Calculations on trigonal Sc₂InGaO₆ (#164) with MACE-MPA-0 (machine-learned potential) yield an atomic volume of 12.6 Å3/atom.

Calculations on tetragonal ZrAgGa₂ (#123) (at 3 gigapascals) with r2SCAN+SOC yield an atomic volume of 17.1 Å3/atom.

Calculations on tetragonal MgInBr₂Cl (#123) (ε_[110] = +3%, uniaxial) with DFT-LDA yield an atomic volume of 25.9 Å3/atom.

Calculations on orthorhombic V₃Cr₂W₇ (#71) (+2.4% (100) biaxial strain) with PET-OMAD-S (machine-learned potential) yield an atomic volume of 14.6 Å3/atom.